Simulation summary

| formula | system | theory | remark | result |
|---|---|---|---|---|
| (101)-oriented α-cristobalite SiO2 with 2.4 O–TMS and 2.4 OH surface groups per 100 Å² | band of the antisymmetric Si-C stretch of CH3 bonded to Si (mixed with the rock of CH3 bonded to Si; one mode per cell) at the reacting site after the step O-H* + SiMe3(NMe2) → O-SiMe3* + HNMe2, in-plane cell area of 1.6 nm² | r²SCAN+rVV10 | such values missed their lab check in r2SCAN+rVV10; one of several forms of this termination; the product may have lower forms | harmonic wavenumber 702 cm-1; harmonic wavenumber with D in place of H 567 cm-1 |
| h-BN | boron on the nitrogen site paired with boron on the nitrogen site (B(N)–B(N)), at the measured lattice, charge -1, spin 1/2, about Cs symmetry, nucleus: B with 3 N at 1.45 to 1.47 Å, 3.1 Å from the atom with the most spin, mean of 2 alike | r²SCAN on HSE06 geometries | - | quadrupole coupling eQVzz/h of ¹¹B 3.65 MHz; net spin on the atom (in its Voronoi cell) 0.013 electrons |
| surface reaction Si2H6* → SiH3SiH2* + H* over Ru(0001) in the presence of 2.5 adsorbed acac groups per nm² | 1.59 nm² cell, acac: acetylacetonate | RPBE//rev-vdW-DF2 | not checked against measurements; an adsorbate has partly split; an adsorbed state may be short-lived; it may split as it lands | reaction energy (each species adsorbed separately) -0.52 eV |
| gaseous AuBr | name: gold monobromide | binary-encounter-Bethe (BEB) theory on G0W0 levels//ωB97X-D3(BJ) | not checked against measurements | total electron-impact ionization cross section at 10 eV 0.0606 Å²; total electron-impact ionization cross section at 12 eV 0.851 Å²; total electron-impact ionization cross section at 15 eV 2.68 Å²; total electron-impact ionization cross section at 20 eV 5.34 Å²; total electron-impact ionization cross section at 30 eV 8.55 Å²; total electron-impact ionization cross section at 50 eV 10.8 Å² |
| near-interface interstitial O atom in the Al2SiO5-on-GaN(0001) stack | 5.4 Å into the GaN from interface 2, the N face, (000-1), of GaN against Al2SiO5, bonded to 4 Ga at charge +2, bonded to 3 Ga at charge -2, Fermi level at the VBM of GaN, against O2 molecules | HISS | one site in one model; not checked against measurements | formation energy (charge 0) 1.72 eV; formation energy (charge -1) 5.88 eV; formation energy (charge -2) 8.42 eV |
| TS2, oxidation of Si-Si by the HO2⁻ ion in water, cluster SiH2(SiH3)-SiH3 (silicon model) | 6 further explicit waters, etchant at 1 mol/L, multistep oxidation; at this point: Si-O forms, Si-Si breaks and O-O breaks | ωB97M-V/SMD//B3LYP-D4 | - | Si-Si Wiberg bond order (bond to the leaving group) 0.68; intrinsic atomic orbital charge on the central Si 0.15 e; intrinsic atomic orbital charge on the leaving Si 0.67 e; Si-O Wiberg bond order (forming bond) 0.18 |
| P at the Σ27 (115)[1-10] symmetric tilt grain boundary in fcc Cu | substituting for Cu, 3.01 solute atoms per nm² | PBEsol + Landauer transport | the same calculation in r2SCAN missed its lab check on pure metals' clean boundaries; may depend on the cell's size; may not be converged; the boundary changed form in its last relaxation | specific resistance added to the clean boundary's 0.221 fΩ m²; specific resistance 0.343 fΩ m²; mean electron reflection probability 28.0 %; Landauer conductance per area 0.8160 ×10¹⁵ S/m² |
| gallium zinc oxide (amorphous, 2 Ga per 1 Zn) | Ga atom (bonded to 5 O; to 4 O without the defect; 3.95 Å from the defect) at an O vacancy (charge +2; the missing O was bonded to 2 Ga and 1 Zn; nearest metals Zn at 2.2 Å, Ga at 2.9 Å, Ga at 3.4 Å, Ga at 3.4 Å and Zn at 3.4 Å) | r2SCAN meta-GGA | not checked against measurements; a learned potential made the glass; includes a lasting rearrangement of the glass; without the cell's charged background, about 0.2 eV higher per unit of positive charge; with the core hole its sign may differ | initial-state Ga 1s binding-energy shift (relative to its element's mean in the defect-free film) -0.20 eV; initial-state Ga 1s binding-energy shift (relative to the same atom without the defect) -0.10 eV |
| intermediate 2 of the aqueous InCl2(H2O)-NHIn(OH)2(H2O) + H3PO4 reaction (In-N bond breaking, cluster model of InN) | 3 further explicit waters, etchant at 1 mol/L, a path on which the metal first binds the new group; at this point: with the bond whole and a new group other than water on the metal | ωB97M-V/SMD//B3LYP-D4 | - | In-N Wiberg bond order (bond to the leaving group) 0.41; intrinsic atomic orbital charge on the central In 1.28 e; intrinsic atomic orbital charge on the leaving N -0.99 e |
| fluorinated monoclinic HfO2(-111) surface (18.3 F/nm²) | surface F atom (bonded to Hf; 0.5 Å below the adsorbate-free surface's top heavy atom) beside intact adsorbed trisilylamine, adsorbed at a surface density of 0.76 × 10¹⁴ per cm² | r²SCAN+rVV10 | the surface is metastable, as it has a lower form; a bond of the surface opens | bond length F-Hf 1.92 Å |
| 4H-SiC | magnesium substitutional on silicon paired with a magnesium substitutional on silicon (Mg(Si)–Mg(Si)), 4H polytype, charge +1, spin 5/2, on the hexagonal site of Si and the quasi-cubic site of Si, about Cs symmetry, nucleus: Mg with 4 C at 2.08 to 2.13 Å, part of the defect, 2.08 Å from the atom with the most spin, mean of 2 alike | PBEsol on HSE06 geometries | not a gapped ground state in this method | quadrupole coupling eQVzz/h of ²⁵Mg -4.33 MHz; net spin on the atom (in its Voronoi cell) 0.121 electrons |
| decomposition of *SiH3SiH to *SiH3 and *SiH over ScSi(010) terminated by both Sc and Si (lattice constants c < a < b) | - | r²SCAN+rVV10//rev-vdW-DF2 | not checked against measurements | reaction energy (each species adsorbed separately) -0.40 eV |
| a-In–Ga–Zn–O with cation ratio In:Ga:Zn = 4:1:1 | O atom (bonded to 3 In and 1 Zn; 3.57 Å from the defect) at an O vacancy (charge 0; the missing O was bonded to 2 In and 1 Ga; nearest metals Ga at 1.6 Å, In at 1.8 Å, In at 2.5 Å, In at 3.3 Å and In at 3.5 Å) | LAK on r²SCAN geometries | such values missed their lab check; a learned potential made the glass | quadrupole coupling C_Q of ¹⁷O 0.95 MHz |
| interstitial O near the a-HfO2/a-InGa3Zn2O8 interface | depth of 0.7 Å in amorphous HfO2 from interface 1, 2 O neighbor(s) in charge state +2, 2 Hf and 2 Zn neighbor(s) in charge state -2 | r2SCAN meta-GGA | one site in one model; one charge is only metastable; the glass itself may hold the carrier; not converged with the cell's size; the same calculation in HSE06 missed its lab check | transition level above valence band of amorphous InGa3Zn2O8 (+2/+1) 0.29 eV |
| gallium zinc oxide (amorphous, 1 Ga per 1 Zn) | Zn atom (bonded to 4 O; 3.28 Å from the defect) at an O vacancy holding one H (charge +1; as H on metal; the missing O was bonded to 2 Ga and 1 Zn; nearest metals Ga at 1.6 Å, Ga at 2.0 Å, Zn at 2.5 Å, Zn at 3.1 Å and Zn at 3.3 Å) | r2SCAN meta-GGA | not checked against measurements; a learned potential made the glass; without the cell's charged background, about 0.2 eV higher per unit of positive charge; with the core hole its sign may differ | initial-state Zn 1s binding-energy shift (relative to its element's mean in the defect-free film) 0.42 eV; initial-state Zn 1s binding-energy shift (relative to the same atom without the defect) 0.52 eV |
| Si(100)-(2×1):OH,H (1 OH + 1 H per dimer, all OH on one side of the row) | reaction O-H* + O-AlMe(OiPr)* → (O)2Al(OiPr)* + CH4 (later ligand exchange; following O-H* + AlMe2(OiPr) → O-AlMe(OiPr)* + CH4; the grafted Al is bonded to one O and one OH of the surface), in-plane supercell area of 1.18 nm² | transition-state theory on HSE06-D3(BJ)//r²SCAN+rVV10 | r2SCAN+rVV10 missed its lab check on barriers | log10 of the rate constant of crossing the barrier in s⁻¹ (100 °C) 2.5; log10 of the rate constant of crossing the barrier in s⁻¹ (200 °C) 4.7; log10 of the rate constant of crossing the barrier in s⁻¹ (300 °C) 6.1; log10 of the rate constant of crossing the barrier in s⁻¹ (400 °C) 7.1 |
| attack of aqueous HF2⁻ that breaks the Si–Si bond of the Si cluster model SiH3-SiH3 | 2 additional explicit water molecules, 1 M etchant, associative pathway, not the lowest path found | PBE0-D3(BJ)/SMD//B3LYP-D4 | this method missed its lab check | Gibbs energy barrier at 25 °C (largest rise from the reactants or any minimum reached first) 98.5 kJ/mol |
| Ge(100) (2×1) surface with two H per dimer, one on each dimer atom | reaction Ge-H* + Ta(NMe2)5 → Ge-Ta(NMe2)4* + HNMe2 (ligand exchange on a hydrogen-ended surface), A = 1.28 nm² per surface cell | r²SCAN+rVV10 | - | zero-point correction to the adsorption energy before reaction 0.01 eV; zero-point correction to the reaction energy (from the separated reactants to the separated products) 0.10 eV |
| bare Rh(111) | band of the Co-C stretch of C bonded to Co, O and three Rh (mixed with the symmetric Rh-C stretch of C bonded to Co, O and three Rh; the higher in wavenumber of 2 such; one mode per cell) at the reacting site after the step CoCp(CO)2 → Co(C5H5)(CO)* + CO*, 1.0 nm² cell | rev-vdW-DF2 | the product may have lower forms | mean length of the stretching bonds 1.832 Å |
| gas-phase dissociative ionization e⁻ + ScPhCl2 → ScCl2⁺ + Ph + 2 e⁻ | - | CCSD(T)//ωB97X-D3(BJ) | not checked against measurements | thermochemical threshold energy at 0 K 10.81 eV |
| Mo–O bond cleavage in MoO2(OH)-OMoO2OH (a cluster model of MoO3) by HF2⁻ in aqueous solution | 3 addl. explicit H2O, 1 M etchant, alt. path (not lowest found), ligand association at the metal first | PBE0-D3(BJ)/SMD//B3LYP-D4 | this method missed its lab check; the metal has fewer neighbors than in many solids, so may react far more easily than its film; the metal may hold too few waters; ωB97M-V's barriers on metals are below measured ones; forms with a further bridge, which can be much lower, were left out | Gibbs energy barrier at 25 °C (largest rise from the reactants or any minimum reached first) 28.1 kJ/mol |
| β-Si3N4(0001) surface with 6.0 NH2 groups and 6.0 NH groups per nm² | etch step (*N)2(*NH)Si(OH) + HF(g) + H2O(g) → (*N)2SiF(OH)···*NH2 + H2O(g) (HF adding across the Si-N back bond (to *NH), with H2O as the proton's relay), simulation cell of 1.50 nm² | RPBE//r²SCAN+rVV10 | not checked against measurements; a proton is already shared or passed in the adsorbed state | co-adsorption energy of both molecules before reaction (negative if bound) -0.62 eV |
| polar orthorhombic ZrO2 (space group Pca2₁) | (011) film, biaxial strain ε = -2%, uniform switching, tetragonal pathway | r2SCAN meta-GGA | the same calculation in r2SCAN+rVV10 missed its lab check; real films switch at far lower fields | intrinsic coercive field from the path's steepest slope (forward) 9.6 MV/cm; intrinsic coercive field from the path's steepest slope (backward) 9.7 MV/cm |
| amorphous Ta2O5 with 4.7 OH per nm² | C atom (bonded to 2 C and N) of intact adsorbed aniline, coverage 0.79 per nm² | r²SCAN ΔSCF on r²SCAN+rVV10 geometries | its lab check passed, but had no case like this; one small patch, and a learned potential made the glass; the surface is metastable, as it has a lower form | core-level C 1s binding energy (from the vacuum level of the adsorbate-free surface, calibrated to one measured line) 290.70 eV |